SrMnSn (P4/nmm), on the lattice of BaMnSn
functional: rVV10
highest zone-center phonon frequency of the computed cell: 165.3 cm⁻¹
highest spin moment of any atom: 3.957 Bohr magnetons

monoclinic Sr3CaSn2O8 (Pm)
functional: r2SCAN+D3(BJ)-ATM
highest zone-center phonon frequency of the computed cell: 610.6 cm⁻¹
mixing energy relative to Ca2SnO4 and Sr2SnO4 in the Pbam structure: 6.983 meV atom⁻¹

trigonal Zn6SeS5 (P31m)
functional: GGA-PBEsol
highest zone-center phonon frequency of the computed cell: 332.4 cm⁻¹
mixing energy relative to ZnS and ZnSe in the P63mc structure: 3.502 meV atom⁻¹

rhombohedral HgCu (R-3m)
functional: PET-OMat-S (machine-learned potential)
highest zone-center phonon frequency of the computed cell: 136.5 cm⁻¹

rhombohedral rubidium iodate (R3m), same cell size and shape as KIO3
functional: GGA-PBEsol
highest zone-center phonon frequency of the computed cell: 758.8 cm⁻¹

tetragonal manganese mononitride, ε_biax = +0.8% in the (001) plane
functional: MACE-MPA-0 (machine-learned potential)
highest zone-center phonon frequency of the computed cell: 323.4 cm⁻¹
strain energy Es: 0.701 meV atom⁻¹
avg. in-plane stress (+ = tension): 1.564 GPa

orthorhombic tin(II) oxide (Pca21)
functional: DFT-LDA
highest zone-center phonon frequency of the computed cell: 512.0 cm⁻¹

Cr2NiPtN (P4/mmm)
functional: PET-OMat-S (machine-learned potential)
highest zone-center phonon frequency of the computed cell: 610.1 cm⁻¹

Ba2Bi2O2Se3 (C2/m)
functional: r²SCAN
highest zone-center phonon frequency of the computed cell: 544.9 cm⁻¹

rock-salt barium monoselenide (Fm-3m)
functional: GGA-PBEsol
highest zone-center phonon frequency of the computed cell: 106.9 cm⁻¹

CoSn (Cmcm)
functional: CHGNet 0.3.0 (machine-learned potential)
remark: doubtful: it relaxed to a cell whose proportions differ from the given one's by over 8%
highest zone-center phonon frequency of the computed cell: 163.5 cm⁻¹

orthorhombic CsRb3TeHI (Imm2)
functional: r²SCAN
highest zone-center phonon frequency of the computed cell: 712.2 cm⁻¹
mixing energy relative to Cs4TeHI and Rb4TeHI in the I4mm structure: 20.08 meV atom⁻¹